DFT results

Q: What does r2SCAN give for an O atom (bonded to 3 In and 1 Zn; 3.00 Å from the defect) at an O vacancy (charge +2; the missing O was bonded to 1 In, 1 Ga and 1 Zn; nearest metals Zn at 2.1 Å, In at 2.5 Å, Ga at 3.0 Å, Ga at 3.1 Å and Ga at 3.5 Å) in InGaZnO4 quenched into the amorphous state at 270 K ps⁻¹ (remark: not checked against measurements; a learned potential made the glass; without the cell's charged background, about 0.2 eV higher per unit of positive charge; with the core hole its sign may differ)?
A: The ΔEB(O 1s, initial state) with respect to the pristine-film O average is 0.26 eV and the initial-state O 1s core-level binding energy shift relative to the same atom in the defect-free structure is 0.46 eV.